First-principles data

[r²SCAN] amorphous InGaZnO4 (a-InGaZnO4), Zn atom (bonded to 4 O; 2.99 Å from the defect) at an O vacancy (charge 0; the missing O was bonded to 1 In, 1 Ga and 1 Zn; nearest metals In at 1.4 Å, Ga at 1.6 Å, Zn at 2.3 Å, Zn at 2.8 Å and Zn at 3.0 Å) (remark: not checked against measurements; a learned potential made the glass; with the core hole its sign may differ): initial-state contribution to the Zn 1s binding energy shift from the average over Zn atoms in the defect-free film = -0.25 eV, Zn 1s binding energy shift without final-state effects, relative to the same atom in the absence of the defect = 0.23 eV